At the r2SCAN+rVV10 level, a random mixed crystal of BN0.875P0.125 in P6_3/mmc (remark: The cell didn't keep the structure that is given, since its atoms moved up to 1.7 Å from their sites, so its values are those of a distorted form) shows an atomic volume of 12 A^3/atom.
At the r²SCAN level, the dilute limit of Al doping in Nb3B3C in Cmcm (remark: it replaces Nb) shows a solution enthalpy at the solid solubility limit of 1.32 eV and a ΔV of -1.9 Å³ per solute atom.
At the r²SCAN level, a Mg-for-Hf substitution adjacent to a Sc-for-Hf substitution in HfO2 in Pca2_1 (remark: the host may rearrange around Mg_Hf(+1)) shows an E_b (Mg(Hf)⁺¹ + Sc(Hf)⁻¹ ⇌ (Mg(Hf)–Sc(Hf))⁰, > 0 is attractive) of 0.89 eV.
At the r2SCAN with HSE06 band edges level, a P-for-Si substitution in akimotoite (MgSiO3) in R-3 (under the most favorable growth conditions for the defect) shows a formation energy in the +1 charge state with the Fermi level at the valence band maximum of -2.34 eV, a formation energy in the 0 charge state with the Fermi level at the valence band maximum of 3.92 eV and a formation energy in the -1 charge state with the Fermi level at the valence band maximum of 9.65 eV.